* fluorine-functionalized amorphous SiO₂ at a coverage of 4.1 F/nm², reaction HfCp(NMe2)3 → Hf(C5H5)(NMe2)2* + NMe2* (opening one of the surface's Si-O bonds; HfCp(NMe2)3 = (cyclopentadienyl)tris(dimethylamido)hafnium), 1.45 nm² supercell: r2SCAN+rVV10 (remark: one patch of a glass that a learned potential made; the slab has a lower form) Bader charge of the reacting Si atom at the transition state 3.30 e, Bader charge of the reacting O atom at the transition state -1.59 e, Bader charge of the reacting Hf atom at the transition state 2.41 e, Bader charge of the reacting N atom at the transition state -1.48 e
* HNMe2 adsorbed on fluorinated rutile TiO2(110), with 5.2 terminal F and 5.2 bridging F per nm², not dissociated, surface concentration 0.87E14 cm-2: r2SCAN+rVV10 (remark: not checked against measurements; depends on the slab's thickness; the surface is metastable, as it has a lower form) adsorption energy (negative if bound) -0.90 eV
* amorphous Al₂O₃ film surface with an areal OH density of 7.2/nm², reaction O-[C6H15Si]* + MoCl5 → O-MoCl4* + [C6H15Si]Cl at a full inhibitor layer of butyl(dimethylamino)dimethylsilane (bound by SiMe2(nBu)(NMe2) + H* → SiC6H15* + C2H7N; 2.7 per nm²), less one molecule per cell,, 1.11 nm² supercell: rev-vdW-DF2//r2SCAN+rVV10 (remark: not checked against measurements; from a constrained structure, not a true saddle; one patch of a glass that a learned potential made; the reference layer relaxed to a lower form; the slab has a lower form; the true top may be higher) transition-state energy (relative to the separated reactants) 0.97 eV, activation barrier (from the adsorbed state) 1.95 eV
* CC(O)CHC(CF₃)O(ads) → CHC(CF₃)O(ads) + CCO(ads) on Ru(0001): rev-vdW-DF2 C-C distance in the transition state (breaking bond) 1.73 Å, magnitude of the transition state's imaginary frequency (rigid slab) 262 cm-1, net Bader charge on the adsorbate in the transition state -1.35 e, zero-point correction to the forward barrier -0.11 eV
* gaseous InMe2(CF3), name: dimethyl(trifluoromethyl)indium: ωB97M-V//ωB97X-D3(BJ) change in the cation's energy on relaxing from the neutral's geometry -1.38 eV, change in the anion's energy on relaxing from the neutral's geometry -0.79 eV
* aqueous cleavage of the Si-O bond of Si(OSiH3)(OH)2-OSiH3 (a cluster model of SiO2) by water (helped by acetic acid), 3 extra explicit H2O, [etchant] = 1 M, associative pathway: ωB97M-V/C-PCM//B3LYP-D4 (remark: this method missed its lab check) Gibbs energy barrier at 25 °C (largest rise from the reactants or any minimum reached first) 90.5 kJ/mol, log10 of the Eyring rate per bond in s⁻¹ (25 °C, 1 mol/L of etchant) -3.1
* amorphous In-Ga oxide (In:Ga = 1:1), O atom (of a hydroxyl; neighbours In at 2.26 Å (which has 6 O), In at 2.28 Å (5 O), In at 2.33 Å (6 O); H at 0.980 Å; 0.98 Å from the defect) at interstitial H (charge +1; as a hydroxyl; nearest metals In at 2.7 Å, In at 2.7 Å, Ga at 2.8 Å, In at 2.8 Å and In at 2.9 Å), 1 eV broadening, energy scale calibrated to ZnO's measured peak: LAK with a full core hole on r2SCAN geometries (remark: such values missed their lab check; a learned potential made the glass; includes a lasting rearrangement of the glass) onset of the O K-edge absorption (where the cross-section reaches 0.25 Mb) 533.55 eV, centroid of the O K-edge absorption (over 528 to 548 eV) 538.89 eV, peak energy of the O K-edge absorption (1st of 2 peaks) 535.1 eV, peak energy of the O K-edge absorption (2nd of 2 peaks) 539.6 eV
* YRhSn (No. 189), DFT-r2SCAN optimised crystal structure: r2SCAN + spin-orbit coupling + Boltzmann transport with a constant mean free path (remark: the same calculation in r2SCAN missed its lab check; so anisotropic that a polycrystal's value can lie far from the mean) apparent carrier density from the size of the mean Hall coefficient at 295 K 1.69 ×10²² cm⁻³, Hall mobility at 295 K per nm of mean free path 1.77 cm²/(V s)
* bare Al(100) following oxygen adsorption, 0.8 × 10¹⁴ cm⁻² O added, 1.27 nm² surface cell: r2SCAN+rVV10 (remark: a rebuilt layer, which a real surface needn't reach; this method missed its lab check on level shifts) work function 4.28 eV, change in work function from the unmodified surface -0.14 eV
* gas-phase reaction Hf(GeH3)Cl3 → HfCl3 + GeH3: ωB97M(2)//PBE0-D3(BJ) (remark: not checked against measurements) bond dissociation enthalpy at 298 K 255.2 kJ/mol
* an O vacancy with added 2 H near the interface of amorphous Al2O3 on bixbyite In2O3(001), 0.1 Å into the amorphous Al2O3 from interface 1: TASK (remark: one site in one model; shallow levels aren't counted; the passivant doesn't stay bonded at the defect; the defect moves or rebonds away from this site; includes a wider rearrangement of the stack; its depth differs with its charge) stable charge with the Fermi level at the VBM of bixbyite In2O3 4 e, stable charge with the Fermi level at the CBM of bixbyite In2O3 2 e
* InGaZnO₄ (amorphous), O atom (bonded to 1 In, 1 Ga and 2 Zn; 3.29 Å from the defect) at an O vacancy holding two H (charge +2; as one H on metal and a hydroxyl; the missing O was bonded to 2 Ga and 1 Zn; nearest metals Ga at 1.8 Å, Ga at 1.9 Å, Zn at 2.5 Å, Zn at 3.9 Å and Ga at 3.9 Å): LAK on r2SCAN geometries (remark: such values missed their lab check; a learned potential made the glass) quadrupole coupling C_Q of ¹⁷O 3.47 MHz
* clean W(110) surface, tetrakis(dimethylamido)molybdenum adsorbed on a full inhibitor layer of acetic acid (bound by AcOH → C2H3O2* + ½ H2; 7.4 per nm²), 1.48 nm² supercell: r2SCAN+rVV10 shortest distance from the molecule's H to an inhibitor's H 2.26 Å, height of the precursor's Mo above the undisturbed layer's top heavy atom 4.6 Å, net Bader charge of the adsorbed molecule 0.07 e
* sinoite (Si₂N₂O), point defect Ge(Si), in the q = 0 charge state: r2SCAN Bader charge of O (one atom 3.3 Å from the defect's centre) -1.65 e, Bader charge of N (one atom 3.5 Å from the defect's centre) -2.33 e, Bader charge of N (one atom 4.4 Å from the defect's centre) -2.33 e
* an isolated pair of neutral B and C atoms, lowest electronic state found, spin-unrestricted: scalar-relativistic r2SCAN expectation value of S² (0.05 Å apart) 0.75, expectation value of S² (0.07 Å apart) 0.75, expectation value of S² (0.1 Å apart) 0.75, expectation value of S² (0.125 Å apart) 0.75, expectation value of S² (0.15 Å apart) 0.75, expectation value of S² (0.2 Å apart) 0.75
* a-InZnO (In:Zn = 1:1), Zn atom (bonded to 4 O at 1.90 to 2.01 Å), pristine structure from quench run 4: r2SCAN (remark: such values missed their lab check; a learned potential made the glass) quadrupole coupling C_Q of ⁶⁷Zn 25.0 MHz, field-gradient asymmetry η 0.08
* baddeleyite-type HfO₂, Hᵢ-La(Hf) pair, charge +1, spin 1/2, about C1 symmetry, nucleus: Hf with 7 O at 2.00 to 2.32 Å, 2.1 Å from the atom with the most spin: r2SCAN on HSE06 geometries (remark: the isotropic part lacks core polarization) isotropic ¹⁷⁷Hf hyperfine coupling a -19.9 MHz, axial ¹⁷⁷Hf hyperfine coupling b (A∥ = a + 2b) -1.11 MHz
* Ca₂MgPt₂ (No. 71): r2SCAN (remark: not checked against measurements) ballistic conductance per area (across the (001) plane) 0.381 ×10¹⁵ S/m², ballistic conductance per area (across the (100) plane) 0.522 ×10¹⁵ S/m², ballistic conductance per area (across the (010) plane) 0.557 ×10¹⁵ S/m², ballistic conductance per area (across the (110) plane) 0.546 ×10¹⁵ S/m², ballistic conductance per area (across the (101) plane) 0.523 ×10¹⁵ S/m², ballistic conductance per area (across the (011) plane) 0.526 ×10¹⁵ S/m²
* elementary step CH₃CHCH₂* + * → CH₃CHCH* + H* on tetragonal WSi₂(112) with Si termination: harmonic transition-state theory on optB88-vdW//rev-vdW-DF2 (remark: the same calculation in rev-vdW-DF2 missed its lab check on barriers) log10 of the forward rate constant in s⁻¹ (200 °C) 2.0, log10 of the forward rate constant in s⁻¹ (300 °C) 3.9, log10 of the forward rate constant in s⁻¹ (400 °C) 5.2, log10 of the backward rate constant in s⁻¹ (300 °C, per site at unit coverages) 1.3, log10 of the reaction probability per collision from the gas (300 °C) -2.9
* Ge, point defect Cᵢ, total magnetization (μB): 0 for q = 0, 1 for q = -1: DD-r2SCAN (remark: the spin is unsure; a lower electronic state was found; one vibration describes it poorly; such values missed their lab check) Huang Rhys factor (charge 0, from the geometry of charge -1) 49, effective phonon energy (charge 0, along the 0/-1 configuration coordinate) 14 meV, Huang Rhys factor (charge -1, from the geometry of charge 0) 11, effective phonon energy (charge -1, along the 0/-1 configuration coordinate) 21 meV
* diamond cubic Si (Fd-3m), interstitial Ta, net spin 1 μB at charge 0 and 0 μB at charge -1: r2SCAN (remark: this method missed its lab check) transition level above valence band (0/-1) 0.67 eV, transition level below conduction band (0/-1) 0.11 eV; vs lab value: Si (Fd-3m): defect level below the conduction band 0.22 eV (for Ta, acceptor, interstitial)
* bare Mo(110), reaction AcOH → C2H3O2* + H* (by C-H scission; AcOH = acetic acid), 1.12 nm² cell: rev-vdW-DF2//r2SCAN+rVV10 (remark: r2SCAN+rVV10 missed its lab check on barriers; the adsorbed molecule has a nearly broken bond) activation barrier (from the adsorbed state) 0.68 eV
* gas-phase reaction MoCp2 + SiH3OH → MoH(OSiH3)Cp2, second reactant: a molecular model of a lone silanol, in its smallest model; surface modeled: silica: r2SCAN-D4//ωB97X-D3(BJ) (remark: not checked against measurements) reaction enthalpy at 298 K -124.8 kJ/mol
* wurtzite Al₀.₈₃Sc₀.₁₇N doped with 16.7% Lu on the cation sites, zero stress, single Al₃₂Sc₈Lu₈N₄₈ SQS, lowest-energy unconstrained switching path found, 48 f.u. reversed: r2SCAN+rVV10 volume per cation site (at the transition state) 23.98 Å³, c/a ratio (at the transition state) 1.536, calculated band gap (at the transition state) 3.2 eV
* interstitial H atom in a symmetric W(110)/amorphous Al₂O₃/W(110) structure, 1.1 Å from the outermost electrode layer at interface 1, areal density 8.8×10¹³ cm⁻²: PBEsol (remark: one site in one model; another form of the defect shifts it differently; only its sign was checked against measurements) shift of the electron barrier (positive if the effective work function rises) -0.14 eV
* isolated Cs⁰–Bi⁰ atom pair, lowest state found, referenced to the free atoms: scalar-relativistic CCSD(T) (remark: not checked against measurements) interaction energy (1 Å apart) 410.5 eV, interaction energy (1.1 Å apart) 270.1 eV
* GaN, point defect Co(Ga), charge 0, spin 2, about Cs symmetry, nucleus: N with 1 Co at 1.94 Å and 3 Ga at 1.94 to 1.96 Å, 1.94 Å from the atom with the most spin: HSE06 isotropic ¹⁴N hyperfine coupling a 6.85 MHz, axial ¹⁴N hyperfine coupling b (A∥ = a + 2b) 1.60 MHz, quadrupole coupling eQVzz/h of ¹⁴N -0.42 MHz, field-gradient asymmetry η 0.84, net spin on the atom (in its Voronoi cell) 0.196 electrons, net s spin on the atom (in its PAW sphere) 0.011 electrons
* bixbyite In₂O₃ (No. 206), point defect Zr(In), charge state +1, at the In site coordinated by 6 O at 2.13–2.23 Å: r2SCAN (remark: such values missed their lab check) initial-state O 1s binding-energy shift from the perfect crystal (mean over 2 atoms 2.1 Å from the defect's centre, the lower in value of 2 sorts there) 0.44 eV, initial-state O 1s binding-energy shift from the perfect crystal (mean over 2 atoms 2.1 Å from the defect's centre, the higher in value of 2 sorts there) 0.53 eV, initial-state O 1s binding-energy shift from the perfect crystal (mean over 2 atoms 2.2 Å from the defect's centre) 0.39 eV, initial-state O 1s binding-energy shift from the perfect crystal (mean over 2 atoms 3.8 Å from the defect's centre) 0.37 eV
* Ga+Nb co-substituted HfO₂ with the tetragonal P42/nmc structure (cation-site fractions: 12.5% Ga, 12.5% Nb), cell and ions relaxed to zero stress, single Hf₂₄Ga₄Nb₄O₆₄ SQS cell: LDA (remark: not checked against measurements; the tetragonal cell is distorted, and is tetragonal only on average) shortest edge of the pseudocubic cell 4.959 Å, middle edge of the pseudocubic cell 4.992 Å, longest edge of the pseudocubic cell 5.140 Å
* isolated V⁰–Cr⁰ atom pair, lowest state found, referenced to the free atoms: scalar-relativistic ωB97M-V (remark: not checked against measurements) interaction energy (0.2 Å apart) 10328.1 eV, interaction energy (0.25 Å apart) 6375.6 eV, interaction energy (0.3 Å apart) 4084.8 eV, interaction energy (0.35 Å apart) 2732.2 eV, interaction energy (0.4 Å apart) 1909.9 eV, interaction energy (0.45 Å apart) 1389.0 eV
* HfAs₂ (No. 62), r2SCAN-relaxed structure, b < a < c: r2SCAN + spin-orbit coupling + Boltzmann transport with a constant relaxation time (remark: the same calculation in r2SCAN missed its lab check on Hall coefficients for a constant mean free path; a component's sign depends on the scattering that is assumed; so anisotropic that a polycrystal's value can lie far from the mean) ordinary weak-field Hall coefficient at 295 K (negative if electron-like) (field along a) 97.1 ×10⁻¹⁰ m³/C, ordinary weak-field Hall coefficient at 295 K (negative if electron-like) (field along b) 2.15 ×10⁻¹⁰ m³/C, ordinary weak-field Hall coefficient at 295 K (negative if electron-like) (field along c) 40.8 ×10⁻¹⁰ m³/C, ordinary weak-field Hall coefficient at 295 K (negative if electron-like) (averaged over directions) 46.7 ×10⁻¹⁰ m³/C
* the reaction Rh(CH2CHCHCH2)(Cp)* → Rh(CH2CHCCH2)(Cp)* + H* on Rh(111): harmonic transition-state theory on r2SCAN+rVV10//rev-vdW-DF2 (remark: the same calculation in rev-vdW-DF2 missed its lab check on barriers; the slab's lower magnetic state isn't used) log10 of the forward rate constant in s⁻¹ (200 °C) 7.5, log10 of the forward rate constant in s⁻¹ (300 °C) 8.3, log10 of the forward rate constant in s⁻¹ (400 °C) 8.9, log10 of the backward rate constant in s⁻¹ (300 °C, per site at unit coverages) 2.0, log10 of the reaction probability per collision from the gas (300 °C) 0.0